Computed values

At the r2SCAN meta-GGA level, La₃AsN (R3̄, #148) shows a calculated density of 6.13 g/cc, a cohesive energy (E_coh) of 5.09 eV atom⁻¹ and a N(EF) of 0.64 per eV per atom.

According to r2SCAN meta-GGA, Zr₃HfLiNaN₆ (P3₁12, #151) has a calculated density of 6.54 g/cc, a decomposition energy ΔEd (compound minus competing phases) of 47 meV per atom and a cohesive energy (E_coh) of 6.20 eV atom⁻¹.

According to r2SCAN meta-GGA, Be₃₁HgTe₃₂ (P4̄3m, #215) has a calculated density of 5.14 g/cc and a cohesive energy (E_coh) of 3.43 eV atom⁻¹.

According to r2SCAN meta-GGA, Ti₈O₁₅ (Cmm2, #35) has a calculated density of 3.80 g/cc, a decomposition energy ΔEd (compound minus competing phases) of 64 meV per atom, a cohesive energy (E_coh) of 6.71 eV atom⁻¹ and a N(EF) of 0.09 per eV per atom.

According to r2SCAN meta-GGA, Pt₈Re (I4/mmm, #139) has a calculated density of 21.21 g/cc, a cohesive energy (E_coh) of 5.94 eV atom⁻¹ and a N(EF) of 1.133 per eV per atom.

At the r2SCAN meta-GGA level, InScLi₂O₄ (I4̄m2, #119) shows a calculated density of 4.69 g/cc, a decomposition energy ΔEd (compound minus competing phases) of 21 meV per atom and a cohesive energy (E_coh) of 5.20 eV atom⁻¹.

At the r²SCAN+rVV10 level, ZrHfSe₄ (Pmc2₁, #26) shows a calculated density of 6.29 g/cc, a decomposition energy ΔEd (compound minus competing phases) of 6 meV per atom and a cohesive energy (E_coh) of 5.46 eV atom⁻¹.

At the r²SCAN+rVV10 level, Cs2YBiS4 (P2/c) shows a calculated density of 4.89 g/cc, a decomposition energy ΔEd (compound minus competing phases) of 0 meV per atom and a cohesive energy (E_coh) of 4.15 eV atom⁻¹.

According to r2SCAN meta-GGA, CsCuMoS4 (I-4) has a calculated density of 3.67 g/cc, a decomposition energy ΔEd (compound minus competing phases) of -14 meV per atom and a cohesive energy (E_coh) of 4.05 eV atom⁻¹.

According to r2SCAN meta-GGA, ZnB12H12 (C2/c) has a calculated density of 1.31 g/cc, a decomposition energy ΔEd (compound minus competing phases) of -82 meV per atom and a cohesive energy (E_coh) of 4.33 eV atom⁻¹.

At the r2SCAN meta-GGA level, Ta₂Hg₂O₇ (Imma, #74) shows a calculated density of 10.08 g/cc, a decomposition energy ΔEd (compound minus competing phases) of 37 meV per atom and a cohesive energy (E_coh) of 5.45 eV atom⁻¹.

According to r2SCAN meta-GGA, GdAsO4 (I41/amd) has a calculated density of 6.04 g/cc, a decomposition energy ΔEd (compound minus competing phases) of -198 meV per atom and a cohesive energy (E_coh) of 5.61 eV atom⁻¹.

According to r²SCAN+U, Mg₄CuO₅ (P1, #1) has a calculated density of 4.28 g/cc and a decomposition energy ΔEd (compound minus competing phases) of 36 meV per atom.

According to r²SCAN+rVV10, In₃AsS₃ (R3̄m, #166) has a calculated density of 5.09 g/cc, a decomposition energy ΔEd (compound minus competing phases) of 37 meV per atom and a cohesive energy (E_coh) of 3.51 eV atom⁻¹.

According to r²SCAN+rVV10, HfBaSb₂ (R3̄m, #166) has a calculated density of 7.30 g/cc, a decomposition energy ΔEd (compound minus competing phases) of 8 meV per atom, a cohesive energy (E_coh) of 4.55 eV atom⁻¹ and a N(EF) of 0.17 per eV per atom.

At the r2SCAN meta-GGA level, Zn₃Ni₁₃Tm₆ (R3̄m, #166) shows a calculated density of 9.50 g/cc, a decomposition energy ΔEd (compound minus competing phases) of 165 meV per atom and a N(EF) of 0.43 per eV per atom.

According to HSE06 hybrid DFT, Sc5ZrGe3Se3 (Cm) has a calculated density of 5.15 g/cc and a decomposition energy ΔEd (compound minus competing phases) of 45 meV per atom.

According to r²SCAN+U, BaThO₃ (barium thorium oxide) (Pnma, #62) has a calculated density of 7.58 g/cc and a decomposition energy ΔEd (compound minus competing phases) of 10 meV per atom. In experiments on BaThO3 (phase not stated), the density is 7.66 g/cm³.

According to r2SCAN meta-GGA, InPtMg (F4̄3m, #216) has a calculated density of 8.79 g/cc, a decomposition energy ΔEd (compound minus competing phases) of 13 meV per atom, a cohesive energy (E_coh) of 3.94 eV atom⁻¹ and a N(EF) of 0.43 per eV per atom.

According to r2SCAN meta-GGA, MoLa₂O₆ (I4₁/acd, #142) has a calculated density of 5.78 g/cc, a decomposition energy ΔEd (compound minus competing phases) of -56 meV per atom and a cohesive energy (E_coh) of 6.57 eV atom⁻¹.

At the r²SCAN+rVV10 level, VO₂F (vanadium dioxide fluoride) (P2₁/c, #14) shows a calculated density of 3.18 g/cc and a cohesive energy (E_coh) of 5.54 eV atom⁻¹.

According to r2SCAN meta-GGA, La3Lu3MoSn2 (P-62m) has a calculated density of 7.95 g/cc, a decomposition energy ΔEd (compound minus competing phases) of 39 meV per atom, a cohesive energy (E_coh) of 4.56 eV atom⁻¹ and a N(EF) of 0.55 per eV per atom.

According to r2SCAN meta-GGA, SnRuReSc₃Cs (I4/mmm, #139) has a calculated density of 6.17 g/cc, a cohesive energy (E_coh) of 4.54 eV atom⁻¹ and a N(EF) of 0.144 per eV per atom.

At the r2SCAN meta-GGA level, Ga13BiAs12 (R3) shows a calculated density of 5.51 g/cc, a decomposition energy ΔEd (compound minus competing phases) of 15 meV per atom and a cohesive energy (E_coh) of 3.24 eV atom⁻¹.